ωB97M-V/SMD//B3LYP-D4 with no outer waters gives [WF(OH)3(H2O)2]⁰(aq) (non-ideal octahedral geometry, S = 1) a W–F Wiberg bond index of 0.55, a smallest Wiberg bond order among the W–OH bonds of 0.73, a greatest Wiberg bond index from W to a hydroxido ligand of 0.83, a lowest Wiberg index between tungsten and an aqua ligand of 0.25 and a largest W–water Wiberg bond order of 0.32.